Nb₃Al₂ in P4/mbm / vdW-DF-C09 (remark: doubtful: it includes the strain energy of another functional's geometry) / E_f -0.21 eV atom⁻¹
BaSeCl in C2/m / DFT-r2SCAN / E_f -2.22 eV atom⁻¹
Pt₄Ni₃Ga in I4/mmm / DFT-r2SCAN (remark: doubtful: it includes the strain energy of another functional's geometry) / E_f -0.30 eV atom⁻¹
BeHgZnS₃ in Imm2 / DFT-HSE06 (remark: doubtful: it includes the strain energy of another functional's geometry) / E_f -0.71 eV atom⁻¹
Mn₅Tl₂Al in I4/mmm / DFT (LDA) (remark: not the ground state; doubtful: it includes the strain energy of another functional's geometry) / E_f 0.45 eV atom⁻¹
TiBrI2 in Ama2 / HSE06+D3(BJ) (remark: doubtful: it includes the strain energy of another functional's geometry) / E_f -1.38 eV atom⁻¹
YMn₂C₂ in I4/mmm, ferromagnetic / DFT-PBEsol / E_f -0.31 eV atom⁻¹
InFe₅S₈ in C2/m / DFT-PBEsol / E_f -0.48 eV atom⁻¹
La4Ag3Li in Pmm2 / DFT-HSE06 (remark: doubtful: it includes the strain energy of another functional's geometry) / E_f -0.17 eV atom⁻¹
RhIn₂ in Fm3̄m / DFT-r2SCAN / E_f -0.40 eV atom⁻¹
Mg₂SnSe₄ in Fd3̄m / MACE-MPA-0 (machine-learned potential) / E_f -0.83 eV atom⁻¹
IrNiSi in P4/nmm / RPA@r²SCAN / E_f -0.41 eV atom⁻¹
Ti₃Re₄Si in Pmmm / DFT-PBEsol / E_f -0.38 eV atom⁻¹
CdMg₂ZnS₄ in P3m1 / DFT-r2SCAN / E_f -1.27 eV atom⁻¹
Ag₂SnBiTe₄ in Imma, Imma ordering, 46% unlike pairs / DFT-PBEsol / E_f -0.15 eV atom⁻¹
Ga₅AlP₄Sb₂ in P3m1 / DFT-PBEsol / E_f -0.25 eV atom⁻¹
Sr2Ti2O5 in P4/mmm / SevenNet-l3i5 (machine-learned potential) / E_f -2.91 eV atom⁻¹
ordered Sn₀.₅Si₀.₅O₂ in Cmmm / AM05 / E_f -2.05 eV atom⁻¹
IrCo₂Ni₈ in C2/m / PET-OMat-S (machine-learned potential) / E_f 0.00 eV atom⁻¹
ZnPb₄S₄Se in R3m / TPSS (remark: doubtful: it includes the strain energy of another functional's geometry) / E_f -0.52 eV atom⁻¹
TiMo₅Ge₂ in P4̄m2 / SevenNet-0 (machine-learned potential) / E_f -0.41 eV atom⁻¹
Ti₂PdNi₃Al₂ in P3m1 / DFT-r2SCAN / E_f -0.59 eV atom⁻¹
PdCu₄ in Immm / r²SCAN+SOC (remark: doubtful: it includes the strain energy of another functional's geometry) / E_f -0.06 eV atom⁻¹
BaCaTaNbO₆ in F4̄3m / DFT-PBEsol / E_f -2.90 eV atom⁻¹
CdBiP in C2 / DFT (LDA) / E_f 0.08 eV atom⁻¹
ScBiO₄ in Cmmm / DFT (LDA) / E_f -2.27 eV atom⁻¹
YAlCO in P63mc / SevenNet-l3i5 (machine-learned potential) / E_f -1.69 eV atom⁻¹
CsIrF₆ in R3̄m / DFT-PBEsol / E_f -1.94 eV atom⁻¹
YZn₄In in Cmmm / DFT-r2SCAN / E_f -0.30 eV atom⁻¹
B2 TiAl in Pm-3m / DFT-PBEsol / E_f -0.27 eV atom⁻¹ [experiment: TiAl (γ, P4/mmm): formation enthalpy -75.32 kJ/mol (300 K)]
PbCdSn₂Se₄ in Cccm / DFT (LDA) (remark: doubtful: it includes the strain energy of another functional's geometry) / E_f -0.48 eV atom⁻¹
UNiSn₅ in P4/mmm / DFT-r2SCAN / E_f -0.08 eV atom⁻¹